Task: estimate the PET-OMat-S (machine-learned potential) result for the scandium bismuth iron oxide ScBi₂FeO₆ (R3, No. 146) (+1.5% uniaxial strain parallel to [0001]) (remark: not the ground state).
Answer: mean atomic volume 13.6 Å³/atom